Simulation summary

## Si0.5Ge0.5(100) with OH on the Si atom and H on the Ge atom of every dimer, alternating sides along the row, band of the bend of GeH bonded to three Si (2 modes per cell) at the reacting site after the step O-H* + SiMe3(NMe2) → O-SiMe3* + HNMe2, supercell cross-section 1.2 nm²
PBEsol results
remark: not checked against measurements; one random arrangement of the alloy; the product may have lower forms
infrared intensity (per cell, field normal to the surface): 0.8 km/mol